Simulation summary

Crystal & Space group & System & Theory & Remark & Result \\
\hline
rhombohedral LiCuF$_{6}$ & R-3 & - & r²SCAN+rVV10 & - & shear elastic modulus 21 GPa; tensile modulus 54 GPa \\
triclinic NiSnF$_{8}$ & P-1 & - & HSE06 & - & calculated bandgap energy 2.76 eV \\
orthorhombic AgHg$_{2}$BS$_{4}$ & Pmn2$_{1}$ & - & HSE06 & - & calculated bandgap energy 1.64 eV \\
hexagonal ScCl$_{3}$ & P6$_{3}$/mmc & - & HSE06 & - & calculated smallest direct band-gap energy E$_{g}$,dir 4.17 eV \\
Tl3VO4 & Imm2 & - & r²SCAN & - & E$_{f}$ -1.68 eV/atom \\
rhombohedral La$_{6}$XeO$_{12}$ & R-3 & - & r²SCAN+rVV10 & - & electron DOS mass 1.84 m0; m*$_{DOS}$,h 2.46 m0; closest approach in energy of the next band to the lowest conduction band in the vicinity of the CBM 0.87 eV; smallest principal value of the conduction-band effective mass tensor 1.39 m0; m*$_{e}$ along the heaviest axis 3.88 m0; energy separation between the CBM and the opposite-spin conduction band edge 0.00 eV \\
TiCuSi & P4/nmm & elements: metals & r²SCAN & - & energy cost of the most favourable interchange of two atoms of different species 1.85 eV \\
tetragonal CsPr$_{3}$Ru$_{6}$Ir$_{2}$Si$_{6}$Sb$_{2}$ & P-4m2 & - & r²SCAN & 4f moments left out & net magnetic moment μ 0.00 Bohr magnetons per atom \\
Ca4H5(NH)(NH2) & Cm & - & r²SCAN & - & volumetric mass density 1.97 g cm⁻³; E$_{coh}$ 3.29 eV/atom \\
orthorhombic Zr$_{3}$AlO & Cmcm & - & r²SCAN & - & volumetric mass density 6.10 g cm⁻³; energy relative to the most stable decomposition products 3 meV per atom; E$_{coh}$ 6.12 eV/atom; density of states at the Fermi level 0.48 per eV per atom \\
orthorhombic ZrMo$_{2}$N$_{4}$ & Pbcn & neutral vacancy on the nitrogen sublattice (V$_\text{N}$), in the nitrogen-rich limit & r²SCAN & - & formation energy E$_{f}$ 3.01 eV \\
tetragonal CuZnBeAlTe$_{4}$ & I-4 & - & r²SCAN & - & shear elastic modulus 30 GPa; tensile modulus 76 GPa \\